First-principles data

compound & space group & case & method & remark & result \\
\hline
Pd3Mg & R-3m & - & PBEsol & - & density of states N(E) averaged over approximately E_F ± 0.4 eV 0.835 states/eV per atom; highest Γ-point phonon frequency of the simulation cell 267.6 cm-1 \\
AlZrIn6 & P4/mmm & - & PET-MAD-S 1.6 (machine-learned potential) & without LO-TO splitting & top zone-centre optical mode 165 cm-1 \\
ZnHg4SSeTe3 & Cm & - & CAM-B3LYP & - & calculated smallest valence-to-conduction band gap at the same k-point 2.224 eV \\
AgSn2 & Fm-3m & (111)-plane biaxial strain: -0.8% & PBEsol & without LO-TO splitting & top zone-centre optical mode 121 cm-1 \\
ScFe2In & Fm-3m & - & v2-sregTM & - & magnetic moment per atom 0.9 μ_B/atom \\
La2RhNi2 & Immm & - & r2SCAN+rVV10 & - & density of states N(E) averaged over approximately E_F ± 0.2 eV 0.792 states/eV per atom \\
InGaSSe & P6_3mc & - & MACE-MPA-0+D3(BJ) (machine-learned potential) & - & K_0 29 GPa \\
CsHF & C2/m & under 4.5 GPa & PET-OMat-S (machine-learned potential) & - & V/N 19 Å³/atom \\